Within DFT-r2SCAN, a (001)-oriented slab of ScGaAl (around 8 Å in thickness, indices relative to the ordered structure's axes, outermost Ga exchanged for Ge) (remark: doubtful) is found to have a mean density of states in a window of roughly ±0.2 eV centred on E_F of 0.607 states/eV per atom.

A neutral interstitial He atom in Zr4PN2 (space group #63) (28 atoms per supercell, pure elements as reference) was studied in DFT-HSE06 (remark: doubtful: it includes the strain energy of another functional's geometry), where its E_f equals 2.90 eV.